Relaxed structures from a DFT study of the gas-phase ligand exchange Ir(EtCp)(CO)2 + AlH3 → IrH(CO)2 + AlH2(EtCp)

They can include metastable forms and fragments. Learned potentials proposed many of the starting structures.

The reactants' complex (1 Al, 9 C, 12 H, 1 Ir and 2 O atoms, singlet), relaxed in ωB97X-D3(BJ):
25
pbc="F F F"
Ir 0.314 1.026 -0.567
C -2.159 -0.979 1.75
H -2.91 -1.776 1.854
H -2.568 -0.23 1.054
H -2.045 -0.502 2.736
C -0.841 -1.556 1.242
H -0.992 -2.083 0.287
H -0.465 -2.308 1.958
C 0.253 -0.54 1.041
C 0.391 0.742 1.701
H -0.334 1.185 2.383
C 1.609 1.331 1.291
H 1.992 2.303 1.598
C 2.242 0.426 0.36
H 3.199 0.58 -0.136
C 1.433 -0.747 0.256
H 1.653 -1.628 -0.344
C -1.477 1.203 -1.092
O -2.575 1.298 -1.391
C 0.842 2.258 -1.881
O 1.193 3.004 -2.67
Al 0.309 -0.589 -2.67
H -0.486 -1.852 -2.065
H 1.885 -0.809 -2.892
H -0.46 0.243 -3.804

An intermediate (1 Al, 9 C, 12 H, 1 Ir and 2 O atoms, singlet), relaxed in ωB97X-D3(BJ):
25
pbc="F F F"
Ir -1.22 1.069 -0.012
C -0.838 -2.325 -1.207
H -1.114 -3.215 -1.796
H -1.426 -1.47 -1.581
H -1.136 -2.497 -0.161
C 0.665 -2.039 -1.303
H 0.947 -1.925 -2.365
H 1.233 -2.902 -0.921
C 1.087 -0.808 -0.549
C 1.793 -0.75 0.638
H 2.132 -1.61 1.219
C 1.926 0.625 1.048
H 2.597 1.007 1.824
C 1.319 1.43 0.043
H 1.398 2.516 -0.025
C 0.757 0.552 -0.947
H 0.602 0.845 -1.989
C -2.9 1.291 0.773
O -3.926 1.406 1.264
C -1.528 2.473 -1.29
O -1.682 3.347 -2.005
Al 0.118 0.931 2.205
H 0.039 2.423 2.752
H 0.093 -0.245 3.275
H -0.936 -0.128 1.109
